{"compound": "monoclinic MoTl3F6", "space_group": "C2/m", "method": "r2SCAN+U", "remark": "the magnetic order is undecided", "net magnetic moment [μB/atom]": 0.30}
{"compound": "pyrite-type RhTe2", "measured": "density = 8.84 g/cm³ (pyrite, polycrystal)", "method": "optB88-vdW", "density [g/cm³]": 8.45, "energy above competing phases [meV/atom]": 24, "states at Fermi level [per eV per atom]": 0.73}
{"compound": "CdZnSi2AsP3", "space_group": "P1", "method": "r²SCAN", "net magnetic moment [μB/atom]": 0.00}
{"compound": "tetragonal TiSiTe", "space_group": "P4/nmm", "method": "r2SCAN+D4", "net magnetic moment [μB/atom]": 0.00}
{"compound": "tetragonal Pt4PdS5", "space_group": "P4_2/mmc", "method": "r²SCAN", "formation energy [eV/atom]": -0.53}
{"compound": "Ta4GeC3", "space_group": "P63/mmc", "system": "(10-10) surface", "method": "r2SCAN+rVV10", "work function [eV]": 3.74}
{"compound": "monoclinic PdS2", "space_group": "P2_1/c", "system": "temperature: 600, bands: hse06, carriers: electrons, doping: 19", "method": "strained cells' levels (r2SCAN, without spin-orbit coupling)", "electrons' deformation potential [eV]": 3.6}
{"compound": "triclinic Re2Rb4O9", "space_group": "P1", "method": "r2SCAN0, of the electrons alone, at long wavelengths", "birefringence": 0.038, "refractive index": 1.573}
{"compound": "Y4As3", "space_group": "R-3m", "method": "linear response in r2SCAN", "electron-phonon coupling λ": 0.24}
{"compound": "cubic CoTa6Sb", "space_group": "Pm-3", "method": "r²SCAN", "shear modulus [GPa]": 80, "Young's modulus [GPa]": 211}
{"compound": "alpha-GaAgO2", "space_group": "R-3m", "measured": "band gap = 2.4 eV (α); GaAgO2 (β, cristobalite structure, Pna21): band gap = 2.18 eV", "method": "HSE", "theoretical least direct gap [eV]": 3.45, "theoretical band gap with spin-orbit coupling [eV]": 2.02, "density [g/cm³]": 7.23, "energy above competing phases [meV/atom]": -36}
{"compound": "CdZnAl4O8", "space_group": "F-43m", "method": "r²SCAN", "volume [Å³/atom]": 10.0}
{"compound": "rhombohedral V3NbO6", "space_group": "R3", "method": "r2SCAN+U", "largest atomic moment [μB]": 1.99, "magnetisation [T]": 0.22, "lead of parallel spins over the best other order [meV per magnetic atom]": -120}
{"compound": "tetragonal TlLiS", "space_group": "P4/nmm", "method": "GGA-PBEsol", "density [g/cm³]": 6.40, "energy above competing phases [meV/atom]": 36}
{"compound": "monoclinic KHI2", "space_group": "P2_1/c", "method": "r2SCANh", "remark": "without LO-TO splitting", "highest zone-center phonon frequency [cm-1]": 1515}
{"compound": "orthorhombic Cu2BaO4", "space_group": "Fmmm", "system": "temperature: 300", "method": "Boltzmann equation in r2SCAN+U", "mean lattice thermal conductivity at 300 K by the Boltzmann equation in r2SCAN+U [W/(m K)]": 13.76, "lattice thermal conductivity in r2SCAN+U at 300 K in the worst direction [W/(m K)]": 4.18, "ratio of the lattice thermal conductivity in r2SCAN+U at 300 K in the best direction to that in the worst": 7.4, "mean width of the phonons, as a share of their frequency, in r2SCAN+U at 300 K [%]": 1.4, "share of the lattice thermal conductivity that is tunnelling between modes at 300 K by the Boltzmann equation in r2SCAN+U [%]": 2.35}
{"compound": "monoclinic ZnK2I4", "space_group": "P2_1", "method": "r2SCAN+rVV10", "net magnetic moment [μB/atom]": 0.00}
{"compound": "ScCo2In", "space_group": "Fm-3m", "method": "r²SCAN", "bulk modulus [GPa]": 101}
{"compound": "LiIn4AlSe3S5", "space_group": "R3m", "method": "r2SCAN+rVV10", "shear modulus [GPa]": 25, "Young's modulus [GPa]": 66}
{"compound": "tetragonal SnFeCuLiS4", "space_group": "I-4", "method": "r²SCAN", "volume [Å³/atom]": 20.5}
{"compound": "tetragonal Au3ReTa2", "space_group": "P4/mmm", "method": "r²SCAN", "bulk modulus [GPa]": 206}
{"compound": "CsB6As5", "space_group": "C2/m", "method": "HSE", "volume [Å³/atom]": 21.4}
{"compound": "monoclinic AlMo2Ge3", "space_group": "C2", "method": "r²SCAN", "remark": "the magnetic order is undecided", "net magnetic moment [μB/atom]": 0.05}
{"compound": "trigonal BiYTe", "space_group": "P3m1", "method": "r2SCAN+rVV10", "bulk modulus [GPa]": 32}